When antipolar orthorhombic (Pbca) ZrO2 with Ca on 3.12% of the cation sites, compensating vacancies on 1.56% of the O sites and uncompensated vacancies on 1.56% of the O sites (stress-free, one quasi-random Zr31CaO62 cell) is calculated with DFT (LDA) (remark: not checked against measurements), the energy relative to the polar Pca21 phase is -11.0 meV per formula unit.
We ran HSE06 on r2SCAN+rVV10 geometries on ZrO$_2$ in the tetragonal P42/nmc structure with Sc replacing 18.8% of the cations, charge-balanced by vacancies on 4.69% of the O sites (zero pressure, one Zr$_{26}$Sc$_6$O$_{61}$ SQS) (remark: the same calculation in r2SCAN+rVV10 missed its lab check; a more distorted form of the stress-free polar phase is lower) and found that its energy relative to the polar Pca21 phase is -49.7 meV per formula unit.